Calculated properties

Hf5ZrAl2C2 (Amm2) was studied in r²SCAN+SOC, where its density of states within about 0.4 eV of the Fermi level equals 0.528 states/eV per atom.
P substituting for N (4-fold site) in Ta4N5 (I4/m) (1 in 20) was studied in GGA-PBEsol, where its density of states within about 0.4 eV of the Fermi level equals 0.239 states/eV per atom.
Within vdW-DF-cx, SrLa2Ag2Al7 (C2/m) is found to have a density of states within about 0.4 eV of the Fermi level of 0.443 states/eV per atom.
YZrZn (Cmcm) was studied in GGA-PBEsol, where its density of states within about 0.4 eV of the Fermi level equals 0.827 states/eV per atom.
A substitutional Ge impurity at the Zn site in La3Pd4Zn4 (C2/m) (on 1 of 12 sublattice sites) was studied in HSE, where its density of states within about 0.4 eV of the Fermi level equals 0.444 states/eV per atom.
A neutral Ir monovacancy in IrO3 (R-3c) (supercell size: 32 atoms) was studied in DFT-LDA, where its density of states within about 0.4 eV of the Fermi level equals 0.483 states/eV per atom.
Within GGA-PBEsol, a substitutional Ni impurity at the Cu site in ScTiCu4GaAl (P4/mmm) (on 1 of 16 sublattice sites) is found to have a density of states within about 0.4 eV of the Fermi level of 0.341 states/eV per atom.
Rh5NiIn6 (P2/m) was studied in r²SCAN, where its density of states within about 0.4 eV of the Fermi level equals 0.408 states/eV per atom.
Within HSE, a neutral Te vacancy in Pt2Se3Te (P2/m) (24-atom cell) is found to have a density of states within about 0.4 eV of the Fermi level of 0.239 states/eV per atom.
A substitutional Pt impurity at the Ir site in Ba2IrBiN (P4/mmm) (on 1 of 6 sublattice sites) was studied in HSE, where its density of states within about 0.4 eV of the Fermi level equals 0.221 states/eV per atom.
Within DFT-LDA, MoRuCoSi3 (R3m) is found to have a density of states within about 0.4 eV of the Fermi level of 0.373 states/eV per atom.
Within DFT-LDA, In2BiSe (C2/m) is found to have a density of states within about 0.4 eV of the Fermi level of 0.351 states/eV per atom.
Ba2Pd6AlB (C2/m) was studied in vdW-DF3-opt1, where its density of states within about 0.4 eV of the Fermi level equals 0.382 states/eV per atom.
Within GGA-PBEsol, a neutral In vacancy in Ca3InO (Pm-3m) (35-atom cell) is found to have a density of states within about 0.4 eV of the Fermi level of 0.467 states/eV per atom.
Zr2InN (P63/mmc) was studied in MS-B86bl, where its density of states within about 0.4 eV of the Fermi level equals 0.389 states/eV per atom.
Au2Ni3Sn2 (R-3m) was studied in GGA-PBEsol, where its density of states within about 0.4 eV of the Fermi level equals 0.492 states/eV per atom.
A substitutional Pb impurity at the Ge site in ScGe (Pnma) (25% Pb doping) was studied in r²SCAN, where its density of states within about 0.4 eV of the Fermi level equals 0.496 states/eV per atom.
Neutral Co on the Ir site (next to 8 Ir and 5 Si) in Ir3CoSi2 (Pmc21) (supercell size: 24 atoms) was studied in HSE, where its density of states within about 0.4 eV of the Fermi level equals 0.274 states/eV per atom, its spin polarisation near the Fermi level equals 4.32 %, its net spin moment of the cell equals 9.213 μB and its largest spin moment on one atom equals 2.133 μB.
A substitutional Al impurity at the Mg site in Mg3Zr4 (P63/m) (on 1 of 12 sublattice sites) was studied in TM, where its density of states within about 0.4 eV of the Fermi level equals 0.839 states/eV per atom.
Within vdW-DF-cx, V substituting for Ta in TaZn2Al5 (C2/m) (1 in 4) is found to have a density of states within about 0.4 eV of the Fermi level of 0.395 states/eV per atom.
Mo4Co3 (P6/mmm) was studied in GGA-PBEsol, where its density of states within about 0.4 eV of the Fermi level equals 1.107 states/eV per atom, its shear modulus (Hill average) equals 128.7 GPa, its Young's modulus (Hill average) equals 336.4 GPa, its elastic constant C11 equals 461.0 GPa, its elastic constant C12 equals 248.3 GPa and its elastic constant C13 equals 148.1 GPa.
Within vdW-DF-C09, La2Ni2Ga (P4/mbm) is found to have a density of states within about 0.4 eV of the Fermi level of 0.736 states/eV per atom.
A neutral Si monovacancy in YRh2GaSi (P4/nmm) (supercell size: 30 atoms) was studied in r²SCAN+SOC, where its density of states within about 0.4 eV of the Fermi level equals 0.500 states/eV per atom.
Within GGA-PBEsol, a neutral Ta monovacancy in TiTaMo2 (P4/mmm) (supercell size: 32 atoms) is found to have a density of states within about 0.4 eV of the Fermi level of 1.068 states/eV per atom.
Zn substituting for Ga in ScGaAl (P-6m2) (1 in 12) was studied in HSE, where its density of states within about 0.4 eV of the Fermi level equals 0.289 states/eV per atom.
A substitutional As impurity at the In site in L12 Pt3In (Pm-3m) (6.25% As doping) was studied in GGA-PBEsol, where its density of states within about 0.4 eV of the Fermi level equals 0.656 states/eV per atom.
A substitutional Au impurity at the Ag site in SrMg4AgZn2 (R-3m) (on 1 of 4 sublattice sites) was studied in r²SCAN, where its density of states within about 0.4 eV of the Fermi level equals 0.392 states/eV per atom.
Neutral Ni on the Sb site (4-fold site) in La2IrNi4Sb3 (P-4m2) (supercell size: 30 atoms) was studied in HSE, where its density of states within about 0.4 eV of the Fermi level equals 0.584 states/eV per atom.
NbB3 (C2/c) was studied in GGA-PBEsol, where its density of states within about 0.4 eV of the Fermi level equals 0.243 states/eV per atom.
A substitutional In impurity at the Pb site (site 2 of 2) in Pb6Se5 (C2/m) (on 1 of 18 sublattice sites) was studied in HSE (remark: doubtful: the cells may differ in a second way, such as a distortion that only some of them made, so their differences needn't come from the stated change), where its density of states within about 0.4 eV of the Fermi level equals 0.159 states/eV per atom.
A neutral Ni monovacancy in epsilon-Ni3N (supercell size: 24 atoms) was studied in GGA-PBEsol, where its density of states within about 0.4 eV of the Fermi level equals 0.704 states/eV per atom.
Within rev-vdW-DF2, neutral Y on the Zn site in Y8IrZn2 (P-1) (supercell size: 33 atoms) is found to have a density of states within about 0.4 eV of the Fermi level of 0.950 states/eV per atom.